Computed values

* C1 O3 Sc4 (C2/m, monoclinic): DFT (r2SCAN) magnetization M 0.00 μB/atom
* Hf4 Ni1 Te3 (P4/nmm, tetragonal): r2SCAN+rVV10 magnetization M 0.00 μB/atom
* Te1 V3 (Pm-3n, cubic): DFT (r2SCAN) magnetization M 0.00 μB/atom
* Ir1 Sn2 Y3 (Pnma, orthorhombic): DFT (r2SCAN) magnetization M 0.03 μB/atom
* trimolybdenum heptaantimonide (Mo<sub>3</sub>Sb<sub>7</sub>) (Im-3m, cubic): DFT (r2SCAN) magnetization M 0.00 μB/atom
* dialuminium titanium pentaoxide (Al<sub>2</sub>TiO<sub>5</sub>) (Cc, monoclinic): DFT (r2SCAN) magnetization M 0.00 μB/atom
* Co2 Fe1 Ti1 (P4/mmm, tetragonal): DFT (r2SCAN) magnetization M 1.43 μB/atom
* Be3 Ca4 F12 O4 Se1 (P1, triclinic): r2SCAN+rVV10 magnetization M 0.00 μB/atom
* ThS2 (P63/mmc): HSE06+D3 magnetization M 0.00 μB/atom
* Bi1 Te2 (P-3m1, trigonal): rev-vdW-DF2 magnetization M 0.00 μB/atom
* As7 Ba8 Cu4 O32 P1 (Pm, monoclinic): r2SCAN+U magnetization M 0.00 μB/atom
* Cu1 Te2 Y1 (P-3m1, trigonal): r2SCAN+D4 magnetization M 0.00 μB/atom
* TaRu4Al4 (Cmmm): DFT (r2SCAN) magnetization M 0.00 μB/atom
* N3 U2 Zr1 (P-3m1, trigonal): DFT (r2SCAN) magnetization M 0.00 μB/atom
* B2 S1 Si1 (I-42d, tetragonal): DFT (r2SCAN) magnetization M 0.00 μB/atom
* In2 K1 Li1 S4 (I-42m, tetragonal): r2SCAN+rVV10 magnetization M 0.00 μB/atom
* Ni2 Y1 Zn3 (P6/mmm, hexagonal): DFT-PBEsol magnetization M 0.00 μB/atom
* Cs6 O1 Te1 (P2<sub>1</sub>/m, monoclinic): r2SCAN+rVV10 (remark: the magnetic order is undecided) magnetization M 0.09 μB/atom
* Pt9 Rh24 Ta7 (P-6m2, hexagonal): DFT (r2SCAN) (remark: the magnetic order is undecided) magnetization M 0.04 μB/atom
* Ga1 Ir2 Mg2 (I4/mmm, tetragonal): DFT (r2SCAN) magnetization M 0.00 μB/atom
* Hf2GaGe (Pmma): DFT (r2SCAN) magnetization M 0.00 μB/atom
* B2 Ir2 Pr1 (Fddd, orthorhombic): DFT (r2SCAN) (remark: 4f moments left out) magnetization M 0.00 μB/atom
* chalcopyrite silver gallium disulfide (I-42d, tetragonal): PBE0 magnetization M 0.00 μB/atom
* Ge4 N16 Ti19 (R-3m, rhombohedral): DFT-PBEsol magnetization M 0.00 μB/atom